We ran PBEsol on CdHgMn₂Te₄ (P3m1, No. 156) (at the lattice parameters of CdHgZn₂Te₄) (remark: without LO-TO splitting) and found that its highest-frequency Γ mode without LO–TO splitting is 201 cm⁻¹.

When In₃PSb₂ (Pmm2, No. 25) is calculated with PBEsol (remark: without LO-TO splitting), the highest-frequency Γ mode without LO–TO splitting is 301 cm⁻¹.

We ran r2SCAN on MgTaCu₄ (F4̄3m, No. 216) and found that its theoretical density is 9.388 g/cm^3, its average nearest-neighbor distance ⟨dNN⟩ is 2.569 Å, its unit-cell edge length a is 6.876 Å and its avg. NN distance at the Ta site (16 neighbors) is 2.882 Å.

When strontium nitride bromide (R3m, No. 160) is calculated with PBEsol, the Voigt–Reuss–Hill shear modulus is 27.53 GPa, the aggregate Young's modulus Y (VRH) is 69.55 GPa, the elastic tensor component C11 is 91.00 GPa, the elastic tensor component C12 is 33.69 GPa and the elastic tensor component C13 is 22.75 GPa.

We ran r2SCAN+D4 on MgZn₅S₂Se₂Te₂ (P1, No. 1) and found that its V/N is 23.7 Å^3/atom.

When CaHSCl (P6₃mc, No. 186) (at the lattice parameters of SrHSCl) is calculated with HSE06, the calculated smallest valence-to-conduction band gap at the same k-point is 5.188 eV.

When Li2LaPd2 (Fmmm) is calculated with r2SCAN, the mean density of states in a window of roughly ±0.4 eV centred on EF is 0.379 states/eV per atom and the highest Γ-point phonon frequency of the simulation cell is 389.2 cm⁻¹.

We ran PBEsol on Ba4SiGe3O12 (P1) and found that its directionally averaged hole effective mass (harmonic mean) is 3.719 m_0, its Voigt–Reuss–Hill shear modulus is 26.43 GPa, its aggregate Young's modulus Y (VRH) is 68.54 GPa, its highest Γ-point phonon frequency of the simulation cell is 978.7 cm⁻¹, its mixing energy relative to BaSiO₃ and BaGeO₃ in the P212121 structure is 2.304 meV atom⁻¹ and its VRH Poisson's ratio is 0.296.

When La₃InS (Pm3̄m, No. 221) is calculated with HSE06, the lowest zone-center optical phonon frequency (negative if imaginary) is 35.95 cm⁻¹.

We ran DD-PBE0 on ferroelectric lithium tantalate (R3c, No. 161) and found that its calculated smallest valence-to-conduction band gap at the same k-point is 5.819 eV. Experimentally, LiTaO3 (R3c) has a smallest direct gap of 4.9 eV (298 K).

When HfZrBr₅Cl (Cm, No. 8) is calculated with HSE06+D3(BJ), the mixing energy relative to Zr₂Br₅Cl and Hf₂Br₅Cl in the Amm2 structure is -5.252 meV atom⁻¹.

When Rb₂ZnH₄ (I4/mmm, No. 139) is calculated with PBEsol, the formation energy from the elements is -0.14 eV atom⁻¹.

When Hg5SSeTe3 (R3m) (-1% uniaxial strain along [0001]) is calculated with SOGGA, the energy difference ΔE with respect to the unstrained lattice is 0.562 meV atom⁻¹ and the uniaxial stress σ (positive in tension) is -0.562 GPa.

We ran Tersoff (force field) on Si5C3 (R3m) (-2% uniaxial strain along [0001]) and found that its V/N is 11.9 Å^3/atom.

When cubic boron phosphide (-3.6% biaxial strain parallel to (111)) is calculated with r2SCAN, the energy difference ΔE with respect to the unstrained lattice is 48.18 meV atom⁻¹ and the mean in-plane stress σ∥ (positive = tensile) is -19.56 GPa.

We ran PET-OMat-S+D3(BJ) (machine-learned potential) on CuAgB₂S₄ (I4̄, No. 82) (+2.4% biaxial strain parallel to (100)) and found that its energy difference ΔE with respect to the unstrained lattice is 7.420 meV atom⁻¹ and its mean in-plane stress σ∥ (positive = tensile) is 3.277 GPa.